Calculations on the band of the Mo-Cl stretch of Cl bonded to Mo (mixed with the Mo-S stretch of SH bonded to Mo; one mode per cell) at the reacting site after the step O-MoOCl3* + H2S → O-MoOCl2(SH)* + HCl (earlier: MoOCl4 binds at O-H and loses Cl as HCl) on α-cristobalite SiO₂(101) surface with 4.9 single silanol groups per nm² (simulation cell of 1.6 nm²) with DFT (PBEsol) (remark: the product may have lower forms) yield a d_avg of the bonds involved in the stretching mode of 2.325 Å.